First-principles data

Y3MnAlPS6 (space group P1), dopants close together by PBEsol+DMFT (remark: not the ground state) => largest screened d-shell local moment in the paramagnetic phase 4.098 Bohr magnetons, maximum instantaneous local moment of a d shell 4.208 Bohr magnetons
NbSe2 (space group P63/mmc), As at the Nb position (site 1 of 2), 1 of 12 replaced by rev-vdW-DF2 => density of states within about 0.4 eV of the Fermi energy 0.611 states/eV per atom
Y2RuCo (space group Fm-3m), (110) slab, film thickness 7.1 Å by HSE => net spin moment 0.41 μB per atom
α-Cu3V2O8 (space group P-1), (001) surface, 12.1 Å film by r²SCAN => mean nearest-neighbour distance 1.753 Å, separation of the film's two opposite outermost atomic planes 10.59 Å, minimum distance between any two atoms 1.662 Å